Simulation summary

According to transition-state theory on optB88-vdW//r²SCAN+rVV10 (no better than guessing on published processes), the initial uptake of BCl3 with no inhibitor on bare Si(100), with buckled dimers (p(2×2)) versus amorphous Si2N2O with 1.7 NH2, 3.4 OH and 3.4 NH per nm² (precursor partial pressure 10 Pa) (remark: r2SCAN+rVV10 missed its lab check on sticking probabilities; first steps on ideal surfaces, not a film's selectivity; one patch of a glass that a learned potential made; the slab has a lower form; this approach missed its lab check on selectivity; uptake on bare Si may be too high) has a log10 of the uptake rate on bare Si over that on Si2N2O (400 °C) of -0.1.